Computed values

With r²SCAN+rVV10, we obtain for C4N4Te (P212121) a 2p-projected electron count per C site in the occupied bands of 2.4, a centroid of the occupied C 2p PDOS (E_VBM = 0) of -5.57 eV, a 2p-projected electron count per N site in the occupied bands of 3.6, a centroid of the occupied N 2p PDOS (E_VBM = 0) of -3.49 eV, a 5s-projected electron count per Te site in the occupied bands of 1.7 and a centroid of the occupied Te 5s PDOS (E_VBM = 0) of -9.36 eV.

Calculations on In2Pt3PdY2 (P3m1) with DFT-r2SCAN yield a 5s-projected electron count per In site in the occupied bands of 1.2, an indium 5s band centre (filled states only, Fermi level at zero) of -6.21 eV, a 5p-projected electron count per In site in the occupied bands of 2.1 and an indium 5p band centre (filled states only, Fermi level at zero) of -3.31 eV.

Calculations on Sc2Co3Ni (R-3m) with DFT-r2SCAN yield a 3d-projected electron count per Sc site in the occupied bands of 2.0, a scandium 3d band centre (filled states only, Fermi level at zero) of -2.24 eV, a 3d-projected electron count per Co site in the occupied bands of 7.8, a cobalt 3d band centre (filled states only, Fermi level at zero) of -2.48 eV, a 3d-projected electron count per Ni site in the occupied bands of 8.9 and a nickel 3d band centre (filled states only, Fermi level at zero) of -2.04 eV.

Calculations on K3EuSi3O8(OH)2 (Pnma) with DFT-r2SCAN yield a 1s-projected electron count per H site in the occupied bands of 0.4, a centroid of the occupied H 1s PDOS (E_VBM = 0) of -6.88 eV, a 3p-projected electron count per Si site in the occupied bands of 0.9, a centroid of the occupied Si 3p PDOS (E_VBM = 0) of -4.42 eV, a 2p-projected electron count per O site in the occupied bands of 5.1 and a centroid of the occupied O 2p PDOS (E_VBM = 0) of -2.80 eV.